Computed values

| compound | theory | remark | ε(0) |
|---|---|---|---|
| Bi₀.₆₉Te₀.₃₁O₁.₆₅₅ glass | r2SCAN | a learned potential made the glass | 28.864 |